| Crystal | Symmetry | Theory | Result | experiment |
|---|---|---|---|---|
| CrVO4-type aluminium phosphate | - | DFT-PBEsol | Voigt–Reuss–Hill shear modulus 96.15 GPa; polycrystalline Young's modulus (Hill) 230.4 GPa; Poisson's ratio from the Hill-averaged bulk and shear moduli 0.198; vL (polycrystal) 8.571 km s⁻¹; transverse elastic wave velocity in the polycrystal 5.259 km s⁻¹ | AlPO4 (α-quartz type, P3121): shear modulus 33.02 GPa (298 K, Hill average from single-crystal constants, ultrasonic pulse), Poisson's ratio 0.09 (298 K, Hill average from single-crystal constants, ultrasonic pulse), longitudinal speed of sound 5.29 km/s (298 K, Hill average from single-crystal constants, ultrasonic pulse), transverse speed of sound 3.55 km/s (298 K, Hill average from single-crystal constants, ultrasonic pulse) |
| lithium gold hydride (LiAuH₂) | R3̄m | MACE-MPA-0 (machine-learned potential) | lowest optical phonon frequency at Γ (imaginary shown as negative) 220.6 cm⁻¹ | - |